Computed values

Within PET-OMAD-S (machine-learned potential), W2Ru5Ir (space group Amm2) is found to have a V/N of 14 Å3/atom.